## HfRu₃C (space group No. 221), -0.8% (110) biaxial strain
PBEsol results
density of states within about 0.2 eV of the Fermi level: 0.277 states/eV per atom
energy relative to the unstrained cell: 3.216 meV/atom
mean in-plane stress, positive in tension: -4.788 GPa

## VCu₈ (space group No. 139)
r²SCAN results
density of states within about 0.2 eV of the Fermi level: 0.467 states/eV per atom
spin polarisation near the Fermi level: 23.74 %
largest spin moment on one atom: 2.127 μB